Computed values

DFT-r2SCAN predicts that nitrogen replacing silicon at the interface between NiSi(101) and Si(111) (areal density 1.95 × 10¹⁴ cm⁻²) (remark: another sort of site lies lower; an idealized interface; this method failed its lab check) has a relative energy (Ni site in the 2nd atomic layer of NiSi vs. main interface site) of 0.02 eV, an E(Si site, bulk NiSi) − E(main interface site) of 3.96 eV and an E(Ni site, bulk NiSi) − E(main interface site) of 1.62 eV.

DFT-r2SCAN predicts that a substitutional Ge impurity (Ga or In site) at the In0.5Ga0.5As/InP(001) interface (areal density 1.43 × 10¹⁴ cm⁻²) has an E(In site, bulk InP) − E(main interface site) of 0.17 eV, an energy at the In site in the seventh atomic layer of InP relative to the main interface site of 0.17 eV, a ΔE vs. main interface site (In site, 3rd atomic layer of InP) of 0.14 eV, a total energy with the impurity replacing In in the first atomic layer of InP minus that with it at the main interface site of 0.09 eV, a relative energy (In site in the 2nd atomic layer of In0.5Ga0.5As vs. main interface site) of 0.00 eV and a relative energy (Ga site in the 2nd atomic layer of In0.5Ga0.5As vs. main interface site) of 0.04 eV.

DFT-r2SCAN predicts that Se substituting for Si at the C54-TiSi2(010)/Si(001) interface (areal density 1.35 × 10¹⁴ cm⁻²) (remark: the contact is strongly strained; an idealized interface; this method failed its lab check) has a ΔE(X_Si, bulk C54-TiSi2), referenced to the main interface site of 0.66 eV.

DFT-r2SCAN gives carbon replacing silicon at the interface between Er3Si5(11-21) and Si(001) (areal density 1.69 × 10¹⁴ cm⁻²) (remark: another sort of site lies lower; a nearly equal site gives another shift; an idealized interface; this method failed its lab check) an energy of the substitutional solute deep inside the Si region, relative to the primary interface site of 0.53 eV, an E(Si site, 7th Si atomic layer) − E(main interface site) of 0.44 eV, a substitutional impurity energy in the third atomic plane of silicon, referenced to the principal interface site of 0.11 eV, an energy difference ΔE for Si-site substitution in the first Si atomic layer, measured from the main interface site of 0.17 eV, a total energy with the impurity replacing Si in the first atomic layer of Er3Si5 minus that with it at the main interface site of 0.00 eV and a relative energy of the interface interstitial (main interface site as zero) of -0.68 eV.

DFT-r2SCAN predicts that phosphorus replacing silicon at the interface between TiN(001) and Si(001) (areal density 1.35 × 10¹⁴ cm⁻²) (remark: an idealized interface; this method failed its lab check) has an energy of the substitutional solute deep inside the Si region, relative to the primary interface site of 1.46 eV, an E(Si site, 7th Si atomic layer) − E(main interface site) of 1.32 eV, a substitutional impurity energy in the third atomic plane of silicon, referenced to the principal interface site of 0.80 eV and an energy difference ΔE for Si-site substitution in the first Si atomic layer, measured from the main interface site of 0.00 eV.

DFT-r2SCAN gives the In0.5Al0.5P/In0.5Ga0.5P(001) heterojunction with an interfacial Sb_P defect (areal density 1.55 × 10¹⁴ cm⁻²) an E(P site, bulk In0.5Ga0.5P) − E(main interface site) of 0.00 eV, an energy at the P site in the seventh atomic layer of In0.5Ga0.5P relative to the main interface site of 0.00 eV, a ΔE vs. main interface site (P site, 3rd atomic layer of In0.5Ga0.5P) of 0.00 eV, a total energy with the impurity replacing P in the first atomic layer of In0.5Ga0.5P minus that with it at the main interface site of 0.09 eV, a relative energy (P site in the 2nd atomic layer of In0.5Al0.5P vs. main interface site) of 0.19 eV and an E(P site, bulk In0.5Al0.5P) − E(main interface site) of 0.19 eV.

DFT-HSE06 predicts that Sn impurity on the Ga site at the Pt(311)/GaN(10-10) interface (areal density 2.02 × 10¹⁴ cm⁻²) (remark: a lone dopant may differ; an idealized interface; the same calculation in r2SCAN failed its lab check on Si and Ge) has an E(Ga site, bulk GaN) − E(main interface site) of 2.45 eV, a ΔE vs. main interface site (Ga site, 3rd atomic layer of GaN) of 1.11 eV and a total energy with the impurity replacing Ga in the first atomic layer of GaN minus that with it at the main interface site of 0.00 eV.

DFT-r2SCAN predicts that C49-TiSi2(021)/Si(110) interface with Pt substituted for Ti (areal density 1.19 × 10¹⁴ cm⁻²) (remark: another sort of site lies lower; a nearly equal site gives another shift; the contact is strongly strained; an idealized interface; this method failed its lab check) has an energy of the substitutional solute deep inside the Si region, relative to the primary interface site of 1.32 eV, an energy difference ΔE for Si-site substitution in the first Si atomic layer, measured from the main interface site of -0.50 eV, a relative energy of the interface interstitial (main interface site as zero) of -0.47 eV, an E_rel vs. main interface site, Ti-substitutional, third layer of C49-TiSi2 of 0.00 eV, a ΔE(X_Ti, bulk C49-TiSi2), referenced to the main interface site of 1.84 eV and a ΔE(X_Si, bulk C49-TiSi2), referenced to the main interface site of 0.11 eV.

DFT-r2SCAN gives carbon replacing silicon at the interface between NiSi(010) and Si(001) (areal density 1.69 × 10¹⁴ cm⁻²) (remark: another sort of site lies lower; an idealized interface; this method failed its lab check) a total energy with the impurity replacing Si in the first atomic layer of NiSi minus that with it at the main interface site of 0.00 eV, an E(Ni site, bulk NiSi) − E(main interface site) of 1.50 eV and an E(Si site, bulk NiSi) − E(main interface site) of 2.59 eV.

DFT-HSE06 gives phosphorus replacing silicon at the interface between TiSi(001) and Si(111) (areal density 1.95 × 10¹⁴ cm⁻²) (remark: the contact is strongly strained; an idealized interface; the same calculation in r2SCAN failed its lab check) an energy of the substitutional solute deep inside the Si region, relative to the primary interface site of 1.37 eV, a substitutional impurity energy in the third atomic plane of silicon, referenced to the principal interface site of 1.11 eV, a total energy with the impurity replacing Si in the first atomic layer of TiSi minus that with it at the main interface site of 0.00 eV and an E(Si site, bulk TiSi) − E(main interface site) of 0.53 eV.

DFT-r2SCAN predicts that Ge in place of Si at the interface of SiO2 on Si(111), graded model (1.95×10¹⁴ per cm²) (remark: energies inside the oxide are probably several eV too high; an idealized interface; this method failed its lab check) has an E(O site, bulk SiO2) − E(main interface site) of 2.80 eV.

DFT-r2SCAN predicts that Sn_Ge at the GaAs/Ge(110) heterointerface (areal density 1.46 × 10¹⁴ cm⁻²) has an energy of the substitutional solute deep inside the Ge region, relative to the primary interface site of 0.10 eV, a relative energy when replacing Ge in the 4th Ge atomic layer (main interface site taken as zero) of 0.09 eV, a substitutional impurity energy in the second atomic plane of germanium, referenced to the principal interface site of 0.09 eV and an energy difference ΔE for Ge-site substitution in the first Ge atomic layer, measured from the main interface site of 0.00 eV.

DFT-r2SCAN gives C in place of Si at the interface of PdSi(001) on Si(111) (1.3×10¹⁴ per cm²) (remark: another sort of site lies lower; an idealized interface; this method failed its lab check) an E(Si site, bulk PdSi) − E(main interface site) of 1.93 eV and an E(Pd site, bulk PdSi) − E(main interface site) of 1.23 eV.

DFT-r2SCAN predicts that Mo in place of Ni at the interface of NiSi2(111) on Si(111), type B (1.95×10¹⁴ per cm²) (remark: another sort of site lies lower; a nearly equal site gives another shift; a lone dopant may differ; an idealized interface; this method failed its lab check) has an energy of the interstitial configuration in the interior of silicon, measured from the primary interface site of 1.01 eV, a relative energy (Ni site in the 2nd atomic layer of NiSi2 vs. main interface site) of 0.00 eV, a ΔE vs. main interface site (Si site, 3rd atomic layer of NiSi2) of -0.84 eV, a relative energy of the interface interstitial (main interface site as zero) of -0.83 eV, a relative energy of an interstitial in the bulk of NiSi2 (main interface site as zero) of -1.07 eV and an E(Ni site, bulk NiSi2) − E(main interface site) of -0.54 eV.

DFT-HSE06 predicts that Se_Si substitutional defect at the Si(001)-SiO2 interface, abrupt-interface model (areal density 1.69 × 10¹⁴ cm⁻²) (remark: another sort of site lies lower; energies inside the oxide are probably several eV too high; a lone dopant may differ; an idealized interface; this method failed its lab check) has an energy of the substitutional solute deep inside the Si region, relative to the primary interface site of 0.86 eV, a substitutional impurity energy in the second atomic plane of silicon, referenced to the principal interface site of 0.00 eV, a site preference energy for O substitution in the interface, measured from the main interface site of -0.91 eV and an E(Si site, bulk SiO2) − E(main interface site) of 7.47 eV.

DFT-r2SCAN gives Li as an interstitial at the interface of Si on Si0.75Ge0.25(001) (1.66×10¹⁴ per cm²) (remark: the alloy is an ordered stand-in) a relative energy of an interstitial in the bulk of Si0.75Ge0.25 (main interface site as zero) of 0.00 eV, a relative energy of the interface interstitial (main interface site as zero) of 0.00 eV and an energy of the interstitial configuration in the interior of silicon, measured from the primary interface site of 0.05 eV.